First-principles data

## Ta₂TiSi₂C₅ [P3m1]
DFT-r2SCAN results
ΔE_f: -0.17 eV atom⁻¹

## RuRh₃Al₄ [P4/mmm]
DFT (LDA) results
remark: doubtful: it includes the strain energy of another functional's geometry
ΔE_f: -1.01 eV atom⁻¹

## PtSbTe [Pmn21]
r2SCAN+SOC results
ΔE_f: -0.39 eV atom⁻¹

## Ge₂S₃ [C2/m]
r2SCAN+rVV10 results
ΔE_f: -0.32 eV atom⁻¹

## Sr₂AuZn [R3m]
r2SCAN+SOC results
ΔE_f: -0.52 eV atom⁻¹

## Hf₂ZrSSe₅ [Cm]
optB86b-vdW results
remark: doubtful: it includes the strain energy of another functional's geometry
ΔE_f: -1.42 eV atom⁻¹

## Mg₂TaN₃ [C2/c]
DFT-r2SCAN results
ΔE_f: -1.32 eV atom⁻¹

## Zn4GaSn [Pmmm]
DFT-r2SCAN results
ΔE_f: 0.16 eV atom⁻¹

## CdZnGeS₄ [I4̄]
vdW-DF-cx results
ΔE_f: -0.66 eV atom⁻¹

## In2Ga2TeSe5 [Cm]
PBEsol+D3(BJ) results
remark: doubtful: it includes the strain energy of another functional's geometry
ΔE_f: -0.48 eV atom⁻¹

## SrCd₂O₃ [Immm]
AM05 results
remark: doubtful: it includes the strain energy of another functional's geometry
ΔE_f: -1.48 eV atom⁻¹

## Zn₄SnSiO₈ [F4̄3m]
DFT-PBEsol results
ΔE_f: -1.71 eV atom⁻¹